First-principles data

Q: What does r²SCAN+D3(BJ) give for a free-standing 2D crystal of ordered WS<sub>1.5</sub>Se<sub>0.5</sub> (Pm) (2 ML)?
A: The energy of cleavage is 0.48 J m-2.